Simulation summary

Formula	Case	Method	Smallest Ni-Mo spacing around the Ni solute [Å]	Ni solute charge from Bader analysis [e]	Voronoi volume of the Ni solute [Å³]
Ni-doped Σ3 (112)[1-10] symmetric tilt grain boundary in bcc Mo	site of lowest segregation energy, one solute atom per 0.73 nm²	DFT-r2SCAN	2.65	-0.51	15.4